Simulation summary

DFT (PBEsol) run on asymmetric 48.2° grain boundary (5 -7 1)/(-1 -1 1) (Σ15) in fcc Al (remark: not checked against measurements; sensitive to the k-points) finished: grain boundary energy = 0.51 J/m²